DFT results

Boltzmann transport with scattering in proportion to the density of states (r2SCAN's bands fitted to HSE06's, with spin-orbit coupling) run on Hg2WO4 (C2/c, No. 15), temperature: 900, bands: hse06, doping: 19 finished: Seebeck coefficient with 10¹⁹ electrons per cm³ at 900 K, with scattering in proportion to the density of states = -457 μV/K, Seebeck coefficient with 10¹⁹ holes per cm³ at 900 K, with scattering in proportion to the density of states = 422 μV/K
Boltzmann transport with scattering in proportion to the density of states (r2SCAN's bands fitted to HSE06's, with spin-orbit coupling) run on Pb2Bi2O2S3 (C2/m, No. 12), temperature: 900, bands: hse06, doping: 19 finished: Seebeck coefficient with 10¹⁹ electrons per cm³ at 900 K, with scattering in proportion to the density of states = -322 μV/K, Seebeck coefficient with 10¹⁹ holes per cm³ at 900 K, with scattering in proportion to the density of states = 423 μV/K
Boltzmann transport with scattering in proportion to the density of states (r2SCAN's bands fitted to HSE06's, with spin-orbit coupling) run on Cd4BeTe5 (I-4, No. 82), temperature: 900, bands: hse06, doping: 19 finished: Seebeck coefficient with 10¹⁹ electrons per cm³ at 900 K, with scattering in proportion to the density of states = -129 μV/K, Seebeck coefficient with 10¹⁹ holes per cm³ at 900 K, with scattering in proportion to the density of states = 356 μV/K
Boltzmann transport with scattering in proportion to the density of states (r2SCAN's bands fitted to HSE06's, with spin-orbit coupling) run on ZnGeAsP (I212121), temperature: 900, bands: hse06, doping: 19 finished: Seebeck coefficient with 10¹⁹ electrons per cm³ at 900 K, with scattering in proportion to the density of states = -409 μV/K, Seebeck coefficient with 10¹⁹ holes per cm³ at 900 K, with scattering in proportion to the density of states = 348 μV/K
Boltzmann transport with scattering in proportion to the density of states (r2SCAN's bands fitted to HSE06's, with spin-orbit coupling) run on AgZnInSe3 (Cm, No. 8), temperature: 900, bands: hse06, doping: 19 finished: Seebeck coefficient with 10¹⁹ electrons per cm³ at 900 K, with scattering in proportion to the density of states = -119 μV/K, Seebeck coefficient with 10¹⁹ holes per cm³ at 900 K, with scattering in proportion to the density of states = 396 μV/K
scattering in proportion to the density of states in r2SCAN with spin-orbit coupling run on Bi3Mo2SbO12 (P1, No. 1), temperature: 900, doping: 19 finished: Seebeck coefficient with 10¹⁹ electrons per cm³ at 900 K, with scattering in proportion to the density of states = -473 μV/K, Seebeck coefficient with 10¹⁹ holes per cm³ at 900 K, with scattering in proportion to the density of states = 525 μV/K
Boltzmann transport with scattering in proportion to the density of states (r2SCAN's bands fitted to HSE06's, with spin-orbit coupling) run on CsZnAuSe2 (Cmme), temperature: 900, bands: hse06, doping: 19 finished: Seebeck coefficient with 10¹⁹ electrons per cm³ at 900 K, with scattering in proportion to the density of states = -358 μV/K, Seebeck coefficient with 10¹⁹ holes per cm³ at 900 K, with scattering in proportion to the density of states = 429 μV/K
Boltzmann transport with scattering in proportion to the density of states (r2SCAN's bands fitted to HSE06's, with spin-orbit coupling) run on Zn4(P2S6)3 (C2/m, No. 12), temperature: 900, bands: hse06, doping: 19 finished: Seebeck coefficient with 10¹⁹ electrons per cm³ at 900 K, with scattering in proportion to the density of states = -473 μV/K, Seebeck coefficient with 10¹⁹ holes per cm³ at 900 K, with scattering in proportion to the density of states = 469 μV/K
Boltzmann transport with scattering in proportion to the density of states (r2SCAN's bands fitted to HSE06's, with spin-orbit coupling) run on BiSc3S6 (P21/m), temperature: 900, bands: hse06, doping: 19 finished: Seebeck coefficient with 10¹⁹ electrons per cm³ at 900 K, with scattering in proportion to the density of states = -431 μV/K, Seebeck coefficient with 10¹⁹ holes per cm³ at 900 K, with scattering in proportion to the density of states = 408 μV/K
Boltzmann transport with scattering in proportion to the density of states (r2SCAN's bands fitted to HSE06's, with spin-orbit coupling) run on ordered Mg0.25Zn0.75Te (I-42m, No. 121), temperature: 900, bands: hse06, doping: 19 finished: Seebeck coefficient with 10¹⁹ electrons per cm³ at 900 K, with scattering in proportion to the density of states = -142 μV/K, Seebeck coefficient with 10¹⁹ holes per cm³ at 900 K, with scattering in proportion to the density of states = 370 μV/K
Boltzmann transport with scattering in proportion to the density of states (r2SCAN's bands fitted to HSE06's, with spin-orbit coupling) run on AuScS2 (R-3m, No. 166), temperature: 900, bands: hse06, doping: 19 finished: Seebeck coefficient with 10¹⁹ electrons per cm³ at 900 K, with scattering in proportion to the density of states = -479 μV/K, Seebeck coefficient with 10¹⁹ holes per cm³ at 900 K, with scattering in proportion to the density of states = 285 μV/K
Boltzmann transport with scattering in proportion to the density of states (r2SCAN's bands fitted to HSE06's, with spin-orbit coupling) run on ZnBeSe2 (I-42d), temperature: 900, bands: hse06, doping: 19 finished: Seebeck coefficient with 10¹⁹ electrons per cm³ at 900 K, with scattering in proportion to the density of states = -284 μV/K, Seebeck coefficient with 10¹⁹ holes per cm³ at 900 K, with scattering in proportion to the density of states = 387 μV/K